HSE06 predicts that Co6Ga2Al (C2/m) has a calculated bandgap energy of 0.00 eV. r2SCAN+D3(BJ) predicts that C2H7ClN4O4S (P-1, #2) has a formation energy of -0.28 eV per atom. DD-RSH-CAM predicts that MgGa2SnN4 (Pmm2, #25) (under uniaxial strain of -1.2% in the [010] direction) has a calculated E_g^dir of 1.914 eV. vdW-DF3-opt2 predicts that BaScSnF (P4/nmm) (remark: doubtful) has a direction-averaged hole mass m_h (harmonic mean) of 0.734 m_e. r²SCAN predicts that Ru6Zn5Sn (Cmmm, #65) has a formation energy of 0.07 eV per atom. HSE12s gives Cu4PdSn (C2) an atomic volume of 14.2 Å3/atom. GGA-PBEsol gives ScPd2Ni (P4/mmm, #123) ((001)-layered antiferromagnetic order) a density of states N(E) averaged over approximately E_F ± 0.4 eV of 0.944 states/eV per atom, a largest local magnetic moment (spin contribution) of 0.000 μ_B and a total energy relative to the FM-initialised calculation of 0.31 meV per Ni atom. HSE06 predicts that Ru2CoSi (F-43m) (on the lattice of Fe2CoSi) has a calculated bandgap energy of 0.00 eV. r²SCAN gives Sc3TiPd12 (P-3m1, #164) an atomic volume of 15.5 Å3/atom. PET-OMat-S (machine-learned potential) gives La3FeAl2O9 (Cmmm, #65) (remark: without LO-TO splitting) a highest-frequency Γ mode without LO–TO splitting of 733 cm⁻¹. SevenNet-l3i5 (machine-learned potential) predicts that VSi2C3 (Cm, #8) has an atomic volume of 10.8 Å3/atom. HSE06+D3 predicts that C14H14Cl2N2O4Pt (C2/c) has a CBM effective mass of 3.59 m_e. Experimentally, AlB2 (P6/mmm) has a Young's modulus of 500 GPa (platelet). MACE-MPA-0 (machine-learned potential) gives AlB2 (P6/mmm, #191) a G_H of 70.65 GPa, a Hill-averaged Young's modulus of 193.4 GPa, a second-order elastic constant C11 of 439.7 GPa, a second-order elastic constant C12 of 193.3 GPa, a second-order elastic constant C13 of 150.3 GPa and a second-order elastic constant C33 of 363.5 GPa. r²SCAN gives CrOF2 (P4/mmm) (remark: not the ground state) a crystal density of 3.403 g cm⁻³, a mean nearest-neighbor separation of 1.841 Å, a lattice parameter a of 3.819 Å, a unit-cell parameter c of 3.545 Å and a ⟨d_NN⟩ (Cr site, 6-fold coordination) of 1.864 Å. HSE06+D3(BJ) predicts that C18H16N2O4 (P-1, #2) (3 GPa) (remark: doubtful) has a CBM effective mass of 2.50 m_e. GGA-PBEsol predicts that NaLiZnS2 (P3m1, #156) has a formation energy of -1.09 eV per atom.